Calculated properties

We ran PBEsol on the solute Ag on the (111) surface of Ni [Fm-3m] (unreconstructed, with the B step (close-packed, with a triangular microfacet), on the vicinal (332) surface with terraces 11.3 Å wide, one Ag per 7.3 Å of step, with Ag in place of a top-layer Ni atom at the step's foot) and found that its height above the unrelaxed step edge is -1.80 Å, its offset from the unrelaxed step edge towards the lower terrace is 0.84 Å and its shortest Ag-Ni distance is 2.48 Å.